formula & symmetry & case & functional & result \\
\hline
TiPtS2Se2 & P-3m1 & +3% biaxial strain in the (0001) plane & rev-vdW-DF2 & E(ε) − E(0) 15.63 meV/atom; average in-plane stress (tensile positive) 4.094 GPa \\
rhombohedral In$_{4}$Ga$_{3}$As$_{7}$ & #160 & -3% (0001) biaxial strain & SevenNet-l3i5+D3(BJ) (machine-learned potential) & E(ε) − E(0) 15.71 meV/atom; average in-plane stress (tensile positive) -3.266 GPa \\
MnP-type PdGe & Pnma & +1.2% shear strain between [100] and [001] & PET-OMAD-S (machine-learned potential) & E(ε) − E(0) 0.553 meV/atom; τ 0.943 GPa \\
rhombohedral Zr$_{3}$Co$_{8}$Al & #160 & uniaxial strain ε = -1.2% along [0001] & CHGNet 0.3.0 (machine-learned potential) & E(ε) − E(0) 0.696 meV/atom; stress along the uniaxial loading direction (positive for tension) -1.396 GPa \\